Gd3InO6 (R-3) by Boltzmann equation in r²SCAN => relative coherence contribution to the lattice thermal conductivity at room temperature (BTE, r2SCAN) 4.21 %, mean relative phonon linewidth at room temperature (BTE, r2SCAN) 1.73 %
CaTaN2 (R-3m) by r²SCAN => 555 nm reflectivity contrast between light polarizations 25 points
Sr3SnS4 (Pm-3m) by r²SCAN => bulk modulus B 54 GPa
Bi2Hg4TaF12 (P1) by r²SCAN+rVV10 => shear modulus μ 7 GPa, Young modulus 19 GPa
Y3SnN (Pm-3m) by r²SCAN => formation energy -1.20 eV atom⁻¹
Sc2TcCo(100) slab (Fm-3m) by r²SCAN+rVV10 => work function 3.36 eV
MgNi3O4 (I4/mmm) by r²SCAN+U => calculated Eg^dir 3.92 eV
Ta2MoTcNi2B4(112) slab (Pmm2), no spin by r²SCAN => γ_surf 3.10 J m-2
Ca3MgPd2Ag (Cmcm) by phonons alone in PBEsol, at 300 K => electron MFP at room temperature 14.2 nm
ordered In0.5Al0.5N (P-4m2), temperature: 300 by HSE => c-axis lattice thermal conductivity at room temperature from the Boltzmann transport equation with HSE06 83.52 W m-1 K-1
La3Sb2Te (Immm) by r²SCAN+rVV10 => formation energy -1.67 eV atom⁻¹
Cu2Zn3Ga (P-3m1) by r²SCAN => density 8.25 g cm⁻³, formation energy with respect to competing phases 102 meV atom⁻¹, atomization energy per atom 2.52 eV atom⁻¹, total density of states (TDOS) at EF 0.21 per eV per atom
Ca4Nd2Pb2CO(100) slab (P4/mmm) by r²SCAN => γ_surf 0.93 J m-2
TlMg2SbO6 (R-3) by HSE => calculated Eg^dir 3.19 eV
Re3H (P-3m1) by r²SCAN => cell volume per atom 11.5 Å3/atom
AgGeAsSe3(010) slab (Cc) by r²SCAN => γ_surf 0.23 J m-2
iron oxyfluoride (FeOF) (P-6m2), temperature: 300, grain: 50 by Boltzmann equation in PET-OMat, on a structure that the potential relaxed and DFT didn't => MLIP-BTE ⟨κ_lat⟩ at room temperature 15.23 W m-1 K-1, κph at room temperature along the most thermally conductive direction, from the BTE using a machine learning potential (MLP) 22.74 W m-1 K-1, LTC in the most thermally resistive direction at room temperature from the phonon Boltzmann equation with MLIP force constants 11.48 W m-1 K-1, ratio of largest to smallest principal lattice thermal conductivity at room temperature from the phonon Boltzmann equation with a machine-learnt potential 1.98, MLIP-BTE average κ_lat at room temperature with no isotope scattering 15.26 W m-1 K-1, MLIP-BTE average phonon linewidth normalized by frequency at room temperature 2.72 %
Cu64O (Amm2) by r²SCAN => hyperbolic bandwidth 0.00 eV, CIELAB chroma 8, lightness L* 85, color coordinate a* 0.00, CIELAB b* 8, minimum plasma energy over polarizations 4.36 eV
AlVO3 (R3c), temperature: 600 by HSE => four-phonon scattering fraction for heat-carrying phonons at 600 K (BTE, HSE06) 5.8 %, phonon mean free path at 50% cumulative lattice thermal conductivity at 600 K (BTE, HSE06) 12.6 nm
Ca6CuSn2N(110) slab (Fm-3m) by r²SCAN (remark: may be polar) => γ_surf 0.80 J m-2
Ba3MgHf6Ta2O21 (P63/mcm) by r²SCAN => formation energy -3.50 eV atom⁻¹
Sc4Pt4Sb3Te (P-43m) by r²SCAN => formation energy -1.20 eV atom⁻¹
Rb4Th2(P2Se6)3 (P-1) by the Bethe-Salpeter equation (on r²SCAN's bands) => S1 exciton binding energy (BSE) 0.310 eV, singlet–triplet energy gap ΔEST 58.7 meV, energy of the first non-dark singlet exciton relative to the lowest singlet 0.000 meV
Ag2GaVO2(AsO4)2 (Pna21) by r²SCAN+rVV10 => calculated VBM–CBM gap 1.74 eV